{"compound": "ZrNi4Rh", "space_group": "F-43m", "method": "r2SCAN", "elastic stiffness constant C11 [GPa]": 342, "elastic stiffness constant C12 [GPa]": 143, "elastic stiffness constant C44 [GPa]": 107}
{"compound": "CuZrHf4", "space_group": "P4/mmm, #123", "method": "r2SCAN", "electric field gradient (EFG) Vzz at zirconium nuclei [×10²¹ V/m²]": -2.26, "asymmetry parameter of the electric field gradient at Zr": 0.00, "magnitude of the Zr quadrupole coupling constant [MHz]": 9.61, "highest zero-field quadrupole resonance frequency of the Zr nuclei [MHz]": 2.88, "electric field gradient (EFG) Vzz at copper nuclei [×10²¹ V/m²]": -3.69, "asymmetry parameter of the electric field gradient at Cu": 0.00}
{"compound": "fluorophenol (C6H5OF)", "space_group": "P21, #4", "method": "r2SCAN+rVV10", "electric field gradient (EFG) Vzz at oxygen nuclei [×10²¹ V/m²]": 14.8, "asymmetry parameter of the electric field gradient at O": 0.91, "magnitude of the O quadrupole coupling constant [MHz]": 9.19, "highest zero-field quadrupole resonance frequency of the O nuclei [MHz]": 2.47, "electric field gradient (EFG) Vzz at fluorine nuclei [×10²¹ V/m²]": 27.3, "asymmetry parameter of the electric field gradient at F": 0.16}
{"compound": "FeCr2V3", "space_group": "P4/mmm, #123", "method": "r2SCAN", "unscreened Drude ħω_p [eV]": 4.63, "minimum principal-axis bare plasma energy ħω_p,min [eV]": 4.40, "lowest bulk plasmon energy [eV]": 10.48, "absorptance averaged over the solar spectrum in the opaque limit [%]": 42, "visible light transmittance of a 10 nm film [%]": 16, "hyperbolic bandwidth [eV]": 0.00}
{"compound": "C13H12N4O", "space_group": "P21", "method": "r2SCAN+rVV10", "elastic stiffness constant C11 [GPa]": 12.3, "elastic stiffness constant C12 [GPa]": 12.3, "elastic stiffness constant C13 [GPa]": 8.9, "elastic stiffness constant C22 [GPa]": 21.6, "elastic stiffness constant C23 [GPa]": 11.7, "elastic stiffness constant C33 [GPa]": 16.6}
{"compound": "Bi5ZnBa2", "space_group": "I4mm, #107", "method": "r2SCAN+rVV10", "ε2^inter(0.5 eV)": 76, "ε2^inter(0.75 eV)": 58, "ε2^inter(1 eV)": 49, "ε2^inter(1.25 eV)": 32, "ε2^inter(1.5 eV)": 23, "ε2^inter(2 eV)": 11}
{"compound": "Ti3O13P3", "space_group": "P21/m, #11", "method": "r2SCAN+U", "average volume per atom [Å3/atom]": 13.1}
{"compound": "Sr2YGaTe5", "space_group": "Cmc21", "method": "r2SCAN+rVV10", "average QTAIM atomic volume of Sr [Å^3]": 20.7, "average QTAIM atomic volume of Y [Å^3]": 16.4, "average QTAIM atomic volume of Ga [Å^3]": 17.6, "average QTAIM atomic volume of Te [Å^3]": 44.3}
{"compound": "Ag3PdCa2", "space_group": "Cm, #8", "method": "r2SCAN", "orbital-resolved DOS at EF for Ca 3d (eV⁻¹ per Ca atom)": 0.31, "orbital-resolved DOS at EF for Pd 4d (eV⁻¹ per Pd atom)": 0.13, "orbital-resolved DOS at EF for Ag 4d (eV⁻¹ per Ag atom)": 0.029}
{"compound": "ZnAuZrSc", "space_group": "Pmm2, #25", "method": "r2SCAN", "worst-axis resistivity scaling figure of merit ρ0 × λ [×10⁻¹⁶ Ω m²]": 41.6}
{"compound": "C4H17N2O12P3Zn2", "space_group": "Pc, #7", "method": "r2SCAN+rVV10", "carbon 2p occupation number per atom": 3.0, "DOS-weighted average of E − E_VBM over occupied C 2p states [eV]": -4.62, "phosphorus 3p occupation number per atom": 1.1, "DOS-weighted average of E − E_VBM over occupied P 3p states [eV]": -5.15, "oxygen 2p occupation number per atom": 5.1, "DOS-weighted average of E − E_VBM over occupied O 2p states [eV]": -2.98}
{"compound": "K2USnTe4", "space_group": "P2/m", "method": "r2SCAN+rVV10", "electric field gradient (EFG) Vzz at tin nuclei [×10²¹ V/m²]": 2.43, "asymmetry parameter of the electric field gradient at Sn": 0.48}
{"compound": "AlIrLa", "space_group": "Pbcm, #57", "method": "r2SCAN", "ε2^inter(3 eV)": 15, "ε2^inter(5 eV)": 8.4}
{"compound": "ThNi2Zn", "space_group": "R-3m", "method": "r2SCAN", "ωp [eV]": 4.49, "root-mean-square Fermi velocity [×10⁵ m/s]": 5.27, "product of electrical resistivity ρ and carrier mean free path λ [×10⁻¹⁶ Ω m²]": 14.0, "min. plasma freq. [eV]": 3.65, "largest principal plasma frequency [eV]": 4.86, "ρλ product along the best axis [×10⁻¹⁶ Ω m²]": 12.0}
{"compound": "calcium stannate (CaSnO3)", "space_group": "R-3c, #167", "method": "r2SCAN", "density of states effective mass for electrons [mₑ]": 0.40, "conduction-band effective DOS at 300 K [cm⁻³]": 6.4e+18, "energy separation between the two lowest conduction bands [eV]": 3.02, "hole effective mass mh* [mₑ]": 2.3, "density of states effective mass of holes [mₑ]": 5.7, "NV (300 K) [cm⁻³]": 3.4e+20}
{"compound": "AlZn2Ni2", "space_group": "Imma, #74", "method": "r2SCAN", "elastic stiffness constant C44 [GPa]": 50.3, "elastic stiffness constant C55 [GPa]": 37.3, "elastic stiffness constant C66 [GPa]": 92.3}
{"compound": "Sb3Te2S8", "space_group": "C2/m", "method": "r2SCAN+rVV10", "theoretical density [g/cm^3]": 4.22}
{"compound": "Pt2AuIn", "space_group": "P4/mmm", "method": "r2SCAN", "nearest-neighbour Pt–Au distance [Å]": 2.85, "nearest-neighbour Pt–In distance [Å]": 2.85}
{"compound": "Na2HAt", "space_group": "P4/nmm", "method": "r2SCAN shifted to the HSE06 gap+SOC", "direct absorption edge (α = 1 μm⁻¹) [eV]": 3.42, "calculated blueshift of the absorption onset from the bandgap [eV]": 0.02, "direct absorption edge (α = 10 μm⁻¹) [eV]": 3.92, "absorption coefficient at 589 nm from direct transitions [per μm]": 0.00, "ideal PCE at 0.5 μm absorber thickness (direct transitions only) [%]": 1.5}
{"compound": "BiSr2I", "space_group": "R-3m, #166", "method": "r2SCAN+rVV10", "electron effective mass m* [mₑ]": 0.39}
{"compound": "tetragonal perovskite VZnBi2O6", "method": "r2SCAN+U", "separation of the two highest valence bands in the VBM spin channel [eV]": 0.50}
{"compound": "Pt3MnSr2Ge4", "space_group": "P-4m2, #115", "method": "r2SCAN", "enthalpy of formation [eV atom⁻¹]": -0.77}
{"compound": "MgCuGe2O6", "space_group": "C2/c, #15", "method": "r2SCAN", "separation of the two highest valence bands in the VBM spin channel [eV]": 0.54}
{"compound": "La4InGa3", "space_group": "R-3m", "method": "r2SCAN", "unscreened Drude ħω_p [eV]": 3.48, "lowest bulk plasmon energy [eV]": 12.25, "localized surface plasmon resonance quality factor −ε1/ε2 at 633 nm": 0.09, "absorptance averaged over the solar spectrum in the opaque limit [%]": 38, "visible light transmittance of a 10 nm film [%]": 18, "hyperbolic bandwidth [eV]": 0.00}